According to PBEsol, monoclinic SrS4 (strontium tetrasulfide) (C2/c, no. 15) has a mean distance from the S site to its first shell of neighbours of 2.002 Å.
According to PBEsol, monoclinic PdS5 (C2/m, no. 12) has a mean distance from the S site to its first shell of neighbours of 2.305 Å.
According to PBEsol, Cs2BaZn2S4 (C2/m) has a mean distance from the S site to its first shell of neighbours of 2.397 Å.